- CdZnO₂ (Cm), biaxially strained by -1% in the (001) plane: DFT-PBEsol longest Zn bond length in the first coordination shell 2.001 Å, relative change in the (001) interplanar spacing 1.490 %
- Mg₃Zn₃SSe₅ (Cm), biaxially strained by +1.5% in the (001) plane: DFT-r2SCAN longest Zn bond length in the first coordination shell 2.532 Å, relative change in the (001) interplanar spacing -1.025 %
- MgCdZn2O4 (Cm), +1.5% uniaxial strain along [010]: DFT-PBEsol longest Zn bond length in the first coordination shell 2.028 Å, strain averaged over the two transverse directions -0.575 %
- Mg₂ZnHgSTe₃ (Pmm2), biaxially strained by +0.5% in the (001) plane: DFT-r2SCAN longest Zn bond length in the first coordination shell 2.636 Å, relative change in the (001) interplanar spacing -0.706 %
- Cd5ZnS5Se (P2), -1.5% uniaxial strain along [001]: DFT-r2SCAN longest Zn bond length in the first coordination shell 2.362 Å, strain averaged over the two transverse directions 0.631 %
- MgZnO₂ (C2/m), uniaxial strain ∥ [010]: +2%: DFT-r2SCAN longest Zn bond length in the first coordination shell 2.158 Å, strain averaged over the two transverse directions -0.479 %
- Cd4Zn2Se3Te3 (Cm), -1.2% uniaxial strain along [010]: DFT-PBE longest Zn bond length in the first coordination shell 2.682 Å, strain averaged over the two transverse directions 0.373 %
- Cd₅ZnSSe₅ (Pm), uniaxial strain ∥ [010]: +1.2%: DFT-PBE longest Zn bond length in the first coordination shell 2.532 Å, strain averaged over the two transverse directions -0.399 %